Computed values

r²SCAN gives an In atom (neighbours O at 2.09, 2.17, 2.19, 2.20 and 2.20 Å; nearest metal Zn at 2.89 Å; 2.5 Å from the defect) at an O vacancy (charge +2; the missing O was bonded to 2 In and 1 Ga; nearest metals Ga at 2.4 Å, In at 2.5 Å, In at 2.5 Å, Ga at 3.0 Å and Zn at 3.1 Å) in a-InGaZnO4 (remark: such values missed their lab check, which had only other elements; a learned potential made the glass) a ¹¹⁵In C_Q of 273 MHz and a η_Q of 0.48.
HSE06 on r²SCAN geometries predicts that an In atom (bonded to 5 O at 2.05 to 2.26 Å) (the higher in coupling of 2 such) in amorphous In-Ga-Zn oxide (In:Ga:Zn = 2:1:1) (defect-free, quenched sample 3) (remark: such values missed their lab check, which had only other elements; a learned potential made the glass) has a ¹¹⁵In C_Q of 198 MHz.
HSE06 on r²SCAN geometries gives an In atom (bonded to 6 O; to 5 O without the defect; 2.66 Å from the defect) at interstitial H (charge -1; as a hydroxyl; nearest metals Zn at 2.2 Å, In at 2.4 Å, In at 2.6 Å, In at 2.7 Å and Ga at 3.0 Å) in amorphous In-Ga-Zn-O (In:Ga:Zn = 3:1:2) (remark: such values missed their lab check, which had only other elements; a learned potential made the glass; metals trap two of the electrons, and in HSE06 such forms are almost never as stable as charge +1) a ¹¹⁵In C_Q of 171 MHz.
r²SCAN predicts that an In atom (bonded to 5 O; 3.76 Å from the defect) at interstitial H (charge -1; as a hydroxyl; nearest metals In at 2.7 Å, In at 2.7 Å, In at 2.9 Å, In at 3.0 Å and Ga at 3.0 Å) in amorphous In-Ga-Zn oxide (In:Ga:Zn = 3:1:1) (remark: such values missed their lab check, which had only other elements; a learned potential made the glass; metals trap two of the electrons, and in HSE06 such forms are almost never as stable as charge +1) has a ¹¹⁵In C_Q of -81 MHz and a η_Q of 0.39.
LAK on r²SCAN geometries predicts that an In atom (bonded to 5 O; 3.59 Å from the defect) at an O vacancy holding one H (charge +1; as H on metal; the missing O was bonded to 2 In and 1 Zn; nearest metals In at 2.0 Å, Zn at 2.1 Å, In at 2.1 Å, Ga at 3.5 Å and In at 3.5 Å) in amorphous In-Ga-Zn-O (In:Ga:Zn = 4:2:3) (remark: such values missed their lab check, which had only other elements; a learned potential made the glass) has a ¹¹⁵In C_Q of -159 MHz.
HSE06 on r²SCAN geometries gives an In atom (neighbours O at 2.05, 2.14, 2.19, 2.20 and 2.54 Å; H at 1.86 Å; nearest metal In at 3.13 Å; 1.86 Å from the defect) at interstitial H (charge -1; as H on metal; nearest metals In at 1.9 Å, In at 1.9 Å, In at 2.7 Å, In at 2.7 Å and In at 3.4 Å) in a-In2O3 (remark: such values missed their lab check, which had only other elements; a learned potential made the glass; usually not the lowest form at this charge; includes a lasting rearrangement of the glass; the sign means little, as η is near 1) a ¹¹⁵In C_Q of 231 MHz and a η_Q of 0.89.
r²SCAN predicts that an In atom (bonded to 5 O; 2.60 Å from the defect) at an O vacancy holding two H (charge +2; as one H on metal and a hydroxyl; the missing O was bonded to 3 In and 1 Zn; nearest metals Zn at 1.9 Å, In at 2.2 Å, In at 2.2 Å, In at 2.7 Å and Zn at 3.3 Å) in amorphous In-Zn mixed oxide with a molar In-to-Zn ratio of 1:1 (remark: such values missed their lab check, which had only other elements; a learned potential made the glass; the structure isn't a minimum in HSE06) has a ¹¹⁵In C_Q of -150 MHz and a η_Q of 0.31.
LAK on r²SCAN geometries predicts that an In atom (bonded to 6 O; to 5 O without the defect; 3.68 Å from the defect) at an O vacancy holding one H (charge -1; as H on metal; the missing O was bonded to 2 In and 2 Zn; nearest metals Zn at 2.0 Å, Zn at 2.1 Å, In at 2.1 Å, In at 2.3 Å and In at 3.7 Å) in amorphous In-Ga-Zn-O (In:Ga:Zn = 5:1:6) (remark: such values missed their lab check, which had only other elements; a learned potential made the glass; metals trap two of the electrons, and in HSE06 such forms are almost never as stable as charge +1; includes a lasting rearrangement of the glass) has a ¹¹⁵In C_Q of -295 MHz.